r2SCAN gives Sc5Cu intermetallic (C2/m) a Drude plasma frequency of 2.35 eV, a root-mean-square Fermi velocity of 2.21 ×10⁵ m/s, an electrical resistivity times electron MFP of 21.2 ×10⁻¹⁶ Ω m², a min. plasma freq. of 2.00 eV, a max. plasma freq. of 2.79 eV and a resistivity–mean free path product along the best axis of 15.7 ×10⁻¹⁶ Ω m². r2SCAN gives the titanium chromium gallium carbide TiCrGaC (P-3m1) a Drude plasma frequency of 3.25 eV, a root-mean-square Fermi velocity of 3.84 ×10⁵ m/s, an electrical resistivity times electron MFP of 18.8 ×10⁻¹⁶ Ω m², a min. plasma freq. of 0.50 eV, a max. plasma freq. of 3.97 eV and a resistivity–mean free path product along the best axis of 12.6 ×10⁻¹⁶ Ω m². r2SCAN predicts that La3Pd2CuIn3 (P-62m) has a Drude plasma frequency of 3.22 eV, a root-mean-square Fermi velocity of 3.85 ×10⁵ m/s, an electrical resistivity times electron MFP of 20.2 ×10⁻¹⁶ Ω m², a min. plasma freq. of 2.43 eV, a max. plasma freq. of 4.40 eV and a resistivity–mean free path product along the best axis of 11.5 ×10⁻¹⁶ Ω m². r2SCAN gives Bi3CmRu4O14 (R-3m) a Drude plasma frequency of 1.58 eV, a root-mean-square Fermi velocity of 2.19 ×10⁵ m/s, an electrical resistivity times electron MFP of 45.9 ×10⁻¹⁶ Ω m², a min. plasma freq. of 1.53 eV, a max. plasma freq. of 1.69 eV and a resistivity–mean free path product along the best axis of 41.0 ×10⁻¹⁶ Ω m². r²SCAN+rVV10 predicts that Cs2PS4 (P21/m) has a Drude plasma frequency of 2.47 eV, a root-mean-square Fermi velocity of 10.2 ×10⁵ m/s, an electrical resistivity times electron MFP of 81.6 ×10⁻¹⁶ Ω m², a min. plasma freq. of 0.03 eV, a max. plasma freq. of 4.28 eV and a resistivity–mean free path product along the best axis of 27.2 ×10⁻¹⁶ Ω m². r2SCAN predicts that Ir3Ga5 intermetallic (P-4n2) has a Drude plasma frequency of 1.15 eV, a root-mean-square Fermi velocity of 3.21 ×10⁵ m/s, an electrical resistivity times electron MFP of 152 ×10⁻¹⁶ Ω m², a min. plasma freq. of 1.09 eV, a max. plasma freq. of 1.25 eV and a resistivity–mean free path product along the best axis of 146 ×10⁻¹⁶ Ω m². r2SCAN predicts that the samarium chromium carbide Sm2Cr2C3 (C2/m) has a Drude plasma frequency of 1.96 eV, a root-mean-square Fermi velocity of 2.08 ×10⁵ m/s, an electrical resistivity times electron MFP of 28.7 ×10⁻¹⁶ Ω m², a min. plasma freq. of 1.35 eV, a max. plasma freq. of 2.63 eV and a resistivity–mean free path product along the best axis of 17.6 ×10⁻¹⁶ Ω m². r²SCAN+rVV10 predicts that SrOs2O8 (C2/m) has a Drude plasma frequency of 0.96 eV, a root-mean-square Fermi velocity of 1.11 ×10⁵ m/s, an electrical resistivity times electron MFP of 61.2 ×10⁻¹⁶ Ω m², a min. plasma freq. of 0.86 eV, a max. plasma freq. of 1.04 eV and a resistivity–mean free path product along the best axis of 52.5 ×10⁻¹⁶ Ω m².